Computed values

- tetragonal SrPdSi3 (space group I4mm, #107): r²SCAN R at λ = 450 nm 48 %, R at λ = 550 nm 45 %, R at λ = 633 nm 46 %, R at λ = 650 nm 47 %
- Cr(BF4)Cl (space group C2/m): r²SCAN+U+rVV10 E_f -2.6 eV atom⁻¹
- monoclinic PbSe3 (space group P21/m, #11): r²SCAN+rVV10 shear elastic modulus 11.4 GPa, Young's modulus (Y) 28.6 GPa, ν 0.26, density 6.25 g/cm³, bulk modulus −V(∂P/∂V) 18.2 GPa, elastic anisotropy index Aᵁ 3.9
- tetragonal Ra2Sr2Sb2O (space group I4/mmm, #139): r²SCAN+rVV10 E_f -1.8 eV atom⁻¹
- tetragonal Cu12Al3Ge (space group P4/mmm, #123): r²SCAN germanium 4p occupation number per atom 3.4, occupied Ge 4p band center relative to the Fermi level -4.25 eV
- trigonal Ba2Mg12Sn7 (space group P-3, #147), recoil-free γ-ray resonance absorption by tin-119: r²SCAN site-averaged isomer shift δ_IS (CaSnO3 or SnO2 reference) 1.82 mm/s
- filled skutterudite NdOs4As12: r²SCAN shear elastic modulus 88.6 GPa, Young's modulus (Y) 221 GPa, ν 0.25, density 9.53 g/cm³, bulk modulus −V(∂P/∂V) 145 GPa, elastic anisotropy index Aᵁ 0.07
- orthorhombic La2Zn5In3 (space group Ibam, #72): r²SCAN indium 5s occupation number per atom 1.4, occupied In 5s band center relative to the Fermi level -5.86 eV, indium 5p occupation number per atom 2.9, occupied In 5p band center relative to the Fermi level -2.43 eV